First-principles data

amorphous Ga-Zn oxide (Ga:Zn = 1:5), Zn atom (with a share of the trapped electrons; neighbours O at 1.87 Å; nearest metal Zn at 2.45 Å; 3.75 Å from the defect) at an O vacancy holding one H (charge -1; as H on metal; the missing O was bonded to 2 Ga and 1 Zn; nearest metals Ga at 1.6 Å, Zn at 2.0 Å, Ga at 2.9 Å, Zn at 3.0 Å and Zn at 3.3 Å); HSE06 on r2SCAN geometries (remark: such values missed their lab check; a learned potential made the glass; metals trap two of the electrons, and in HSE06 such forms are almost never as stable as charge +1); quadrupole coupling C_Q of ⁶⁷Zn: -53.2 MHz; field-gradient asymmetry η: 0.10
amorphous ternary oxide containing gallium and zinc in a mole ratio of 1 to 2, Zn atom (bonded to 4 O at 1.86 to 2.03 Å), defect-free, quenched sample 4; HSE06 on r2SCAN geometries (remark: such values missed their lab check; a learned potential made the glass; the sign means little, as η is near 1); quadrupole coupling C_Q of ⁶⁷Zn: 30.7 MHz